Simulation summary

4H-SiC, B substituting for Si next to Mg substituting for Si, 4H polytype, charge 0, spin 3/2, on the quasi-cubic site of Si and the quasi-cubic site of Si, about C1 symmetry, nucleus: B with 4 C at 1.67 to 1.77 Å, part of the defect, 1.67 Å from the atom with the most spin by DD-PBE0 on HSE06 geometries (remark: the ground state is unsure; the sign means little, as η is near 1) -> ¹¹B nuclear quadrupole coupling eQV_zz/h 0.40 MHz
cubic Y2O3 (Ia-3), Ca on Y's site next to Zr on Y's site, in its lowest form at each charge by HSEsol (remark: not checked against measurements) -> Ω_rel at q = 0 -5.1 Å3, min. slope of formation energy vs. (001) biaxial tensile strain across orientational variants of the defect, charge 0 43 meV/%, maximum dE_f/dε over defect orientations for biaxial tensile strain in the (001) plane, charge state 0 57 meV/%, dE_f/dε for uniaxial stress ∥ [110] (ε > 0 in tension, q = 0, min. over orientations) 2 meV/%, rate of change of the formation energy with uniaxial-stress tensile strain along [110], q = 0, highest value over orientations 37 meV/%
α-cristobalite SiO2(101) surface with 4.9 single silanol groups per nm², band of the Si-O stretch of OH bonded to Si (mixed with the bend of OH bonded to Si; motion of the slab's own bonds; 8 modes per cell) at the reacting site before the step In-O-H* + HfCl4 → In-O-HfCl3* + HCl (earlier: InMe3 binds at O-H and loses Me as CH4, then H2O replaces the grafted group's Me with OH, releasing CH4 (twice)), 1.6 nm² cell by rev-vdW-DF2 -> average interatomic distance in the bonds that stretch 1.636 Å
reaction Ru(EtCp)(dmpd)* → Ru(CH3C(CH2)CHC(CH2)CH2)(EtCp)* + H* on Ru(10-15) precovered with 5.9 O per nm², 1.69 nm² cell, dmpd: 2,4-dimethylpentadienyl by rev-vdW-DF2 (remark: the layer rearranges into a higher form than its reference, and a lower one may exist; the search may have missed a lower arrangement of the layer) -> r(C···H) of the scissile bond in the transition structure 1.71 Å, imaginary frequency of the transition state (magnitude, rigid slab) 537 1/cm, total net Bader charge of the adsorbed species in the TS geometry 0.25 e, E_ZPE(TS) − E_ZPE(IS) -0.12 eV